Compound & Space group & Method & Remark & Calculated band-gap energy [eV] \\
\hline
triclinic ZrPd7Au4 & P-1, No. 2 & HSE06 hybrid DFT & - & 0.0 \\
KNa2TaO4 & I-42m & r2SCAN meta-GGA & - & 4.7 \\
triclinic C6H9N3S & P-1, No. 2 & HSE06 hybrid DFT & - & 3.7 \\
Cs3Au2Br & P4/mmm & HSE06 hybrid DFT & - & 2.0 \\
trigonal FrPtTeO6 & P312, No. 149 & r2SCAN meta-GGA & - & 0.0 \\
tetragonal HfP2S8 & P-4n2, No. 118 & HSE06 hybrid DFT & - & 2.5 \\
monoclinic Ca5VO6 & C2/m, No. 12 & HSE06 hybrid DFT & - & 3.2 \\
trigonal K2Fe2O(BO3)2 & P321, No. 150 & HSE06 hybrid DFT & - & 4.5 \\
rhombohedral ScNbNi2Sn2 & R3m, No. 160 & HSE06 hybrid DFT & - & 0.6 \\
monoclinic Tl3Mn2CrS6 & C2/m, No. 12 & HSE06 hybrid DFT & - & 0.0 \\
HgBeS2 & Cm & HSE06 hybrid DFT & - & 2.1 \\
rhombohedral Cs3Ho3NpS8 & R-3m, No. 166 & r2SCAN+rVV10 & 4f levels left out & 1.3 \\
orthorhombic Y2Mg3Ag9 & C222, No. 21 & r2SCAN meta-GGA & - & 0.0 \\
orthorhombic Cs2AgHgCl5 & Cmc2_1, No. 36 & r2SCAN+rVV10 & - & 2.1 \\
monoclinic Ba2GeBi2 & P2_1/c, No. 14 & r2SCAN+rVV10 & - & 0.3 \\
tetragonal Zr5Se4 & I4/m, No. 87 & HSE06 hybrid DFT & - & 0.0 \\